Computed values

We ran DFT (PBEsol) on GeSn (P6_3/mmc, hexagonal) (pressurized to 6 GPa) and found that its calculated band gap is 0.00 eV.